First-principles data

| compound | space group | system | functional | remark | result |
|---|---|---|---|---|---|
| NiAl | #221 | carbon-oxygen complex with each atom occupying its own nickel vacancy in an off-centre position, CsCl-type, supercell with 108 lattice sites | r2SCAN | not checked against measurements; the lone C has another site of nearly the same energy; may include binding to the vacancies beside the guests; the two sharing one site, which wasn't tried, may be lower; only an order of magnitude, with no vibrational entropy | equilibrium log₁₀[c_pair/(c_1 c_2)] in dilute solution at 100 °C (c_1 and c_2 for unpaired atoms, all concentrations per host atom) 18.0; equilibrium log₁₀[c_pair/(c_1 c_2)] in dilute solution at 400 °C (c_1 and c_2 for unpaired atoms, all concentrations per host atom) 9.8 |
| near-interface Si dangling bond (back bonds: 2 Si, 1 O) in SiO2 on Si(001) | - | 1.2 Å into the Si from interface 1, total charge 0, reaction: Si-H → bare Si + H on a nearby anion | HSE06 + transition-state theory with a kT/h prefactor | one path at one site in one model; the products have a lower arrangement; this method missed its lab check | log10 of the backward rate constant in s⁻¹, including ZPE correction, at 125 °C 10.0; log10 of the backward rate constant in s⁻¹, including ZPE correction, at 400 °C 11.4 |
| wurtzite GaN | - | Ge_Ga-v_N, net spin moment: 0 μB for charge +2, 1 μB for charge +1, metastable defect configuration for charge +1 | HISS | the pair isn't bound at some charges | mass-weighted displacement ΔQ between charge states +2 and +1 3.78 amu^½ Å; largest atom displacement on changing charge state, +2/+1 0.24 angstrom |
| bare wurtzite ZnO(10-10) | - | ordered monolayer of the amine C18H39N (R-NH2 → RNH2*, R = octadecyl) | BEEF-vdW on rev-vdW-DF2 geometries | not checked against measurements; a small difference, which magnifies errors | ΔE per added molecule (2.98 → 3.98 molecules/nm², ΔE < 0 favorable) -2.1 eV; ΔE per added molecule (3.98 → 4.47 molecules/nm², ΔE < 0 favorable) -1.1 eV |
| amorphous mixed oxide of indium, gallium and zinc in the atomic proportions 3:2:1 | - | Ga atom (bonded to 4 O; 3.90 Å from the defect) at interstitial H (charge -1; as a hydroxyl; nearest metals Ga at 2.6 Å, Ga at 2.6 Å, In at 2.6 Å, Ga at 2.6 Å and In at 2.7 Å) | r2SCAN | not checked against measurements; a learned potential made the glass; it may ionize in a larger cell; metals trap two of the electrons, and in HSE06 such forms are almost never as stable as charge +1; without the cell's charged background, about 0.2 eV higher per unit of positive charge; with the core hole its sign may differ | Ga 1s BE shift (initial state only) vs. mean Ga BE of the defect-free film 0.20 eV; initial-state Ga 1s core-level binding energy shift relative to the same atom in the defect-free structure 0.04 eV |
| OsSi | #221 | freestanding (110) thin film (t = 0.21 nm), 1 monolayer | PBEsol on rescaled r2SCAN geometries | - | density of states at the Fermi level 0.920 states/(eV atom) |
| aqueous cleavage of the Ge-Si bond of GeH2-Si on an edge of a ten-atom cage cut from silicon and capped with H, as on a (100) face, with Si elsewhere (a cluster model of SiGe) by water | - | microsolvated by 3 additional waters, in pure water, direct adduct-free channel, not the lowest channel located | PBE0-D3(BJ)/SMD//B3LYP-D4 | this method missed its lab check; ωB97M-V's barriers for Ge and SiGe are far above those from measured etch rates | Gibbs free energy barrier at 25 °C (largest rise from the reactants or any preceding minimum) 179.8 kJ mol⁻¹ |
| amorphous GeO2 | - | reaction Ge-O + NH3 → Ge-NH2 + H-O of one molecule with one Ge-O bond, at one 1.76 Å bond picked as typical, with the attacked Ge bonded to O at 1.74, O at 1.75, O at 1.76 and O at 1.77 Å, and the leaving O to 2 Ge at an angle of 126° to the bond | rev-vdW-DF2 on r2SCAN+rVV10 geometries | barely checked against measurements; a learned potential made the glass; other bonds change too; probably about 0.2 eV too low, to judge by coupled cluster on molecules; the highest of 2 saddles; includes the molecule's move from another atom, where it may react more easily; the attacked bond doesn't fully break; a higher saddle may lie on the way | activation barrier ΔE‡ referenced to the molecule's most stable precursor state at the bond 1.69 eV |
| SiCl3F/NiSi(010) (Ni/Si-terminated, axis convention b < a < c) | - | - | RPBE//rev-vdW-DF2 | the same calculation in rev-vdW-DF2 missed its lab check | adsorption energy E_ads (negative = bound) 0.26 eV; E_f (vs. HF(g), SiH4(g), HCl(g), H2(g)) -2.95 eV |
| cobalt adatom on zirconium (0001) | - | - | r2SCAN+rVV10 | this method missed its lab check on barriers; the adatom is metastable, as it's lower once it enters or rearranges the surface; functionals disagree on its spin; the slab's magnetism may be an artefact | lowest hopping diffusion barrier 0.156 eV |
| hydroxylated monoclinic HfO2 (-111) with terminal and bridging OH densities of 2.3 and 2.3 nm⁻² respectively | - | reaction O-H* + Si3H8 → O-SiH2(SiH3)* + SiH4 (first ligand exchange), 1.31 nm² surface cell | r2SCAN+rVV10 | so low a frequency is only rough | transition-state ν_imag (lower bound) 114 cm-1 |
| TaN | P-62m | interstitial S, another low site, S takes a site of N and pushes that atom out, S next to 5 Ta and 3 N, host N displaced off the lattice sites, 0.20 Å from the nearest ideal N site | PBEsol on rescaled r2SCAN geometries | not checked against measurements; the small cell strains the interstitial, raising its energy | ΔE without ZPE vs. the lowest-energy r2SCAN site (S next to 5 Ta and 6 N, host N off-lattice) 0.04 eV |
| Si2Cl6 adsorbed on bare hexagonal La2O3(0001) | - | molecular adsorbate, areal density 0.83 nm⁻² | HSE06-D3//r2SCAN+rVV10 | not checked against measurements; at best metastable, as a reacted form is lower in r2SCAN+rVV10 | adsorption energy (negative if bound) -2.63 eV |
| amorphous mixed oxide of indium, gallium and zinc in the atomic proportions 4:1:1 | - | O atom (bonded to 3 In, 1 Ga and 1 Zn; to 3 In and 1 Ga without the defect; 2.65 Å from the defect) at an O vacancy holding two H (charge 0; as two H on metals; the missing O was bonded to 3 In and 1 Zn; nearest metals In at 2.2 Å, Zn at 2.2 Å, In at 2.3 Å, In at 2.5 Å and Ga at 3.2 Å) | HSE06 on r2SCAN geometries | such values missed their lab check; a learned potential made the glass | C_Q (e²qQ/h) of ¹⁷O -2.07 MHz |
| reaction Al(CH3CH(CH2)CH3)3F* + ZrF3* → Al(CH3CH(CH2)CH3)2F* + Zr(CH3CH(CH2)CH3)F3* on Al-terminated D023-ZrAl3(110) | - | - | harmonic transition-state theory on RPBE//rev-vdW-DF2 | the barrier may be too low, as DFT didn't follow the whole path | log10 k_fwd (s⁻¹ per site, unit coverages) at 200 °C 2.4; log10 k_fwd (s⁻¹ per site, unit coverages) at 300 °C 3.9; log10 k_fwd (s⁻¹ per site, unit coverages) at 400 °C 4.9; log₁₀(k_−1/s⁻¹), reverse step, per site with θ = 1 for each reacting adsorbate, T = 300 °C 1.6 |
| C | #227 | S_C-S_C, charge 0, atom: C with 4 C at 1.54 to 1.59 Å, 2.5 Å from the defect | r2SCAN ΔSCF | such values missed their lab check; one k-point can split like atoms by about 0.3 eV | C 1s BE shift vs. pristine crystal 0.11 eV; initial-state component of the carbon 1s XPS chemical shift, referenced to the defect-free host 0.24 eV; final-state relaxation contribution to the C 1s BE shift from the perfect-lattice value -0.13 eV |